Y2CrMoCSi2 in #8 | hybrid DFT (HSE06) | formation energy -0.51 eV/atom
Cd6Se5S in #189 | DFT (PBEsol) | formation energy -0.44 eV/atom
Co9B2Ge4 in #121 | DFT (r2SCAN) | formation energy -0.15 eV/atom
MgHg2ZnSe4 in #40 | MACE-MPA-0 (machine-learned potential) | formation energy -0.58 eV/atom
Ir2PtNi in #119 | hybrid DFT (HSE06) (remark: doubtful: it includes the strain energy of another functional's geometry) | formation energy 0.06 eV/atom
Mg2SiGeP2As2 in #5, C2-ordered, unlike-pair fraction 50% | DFT (PBEsol) | formation energy -0.30 eV/atom
Co3Fe2Pt in #156 | optB88-vdW (remark: doubtful: it includes the strain energy of another functional's geometry) | formation energy 0.06 eV/atom
Rh5Ni3 in #65 | DFT (PBEsol) | formation energy 0.06 eV/atom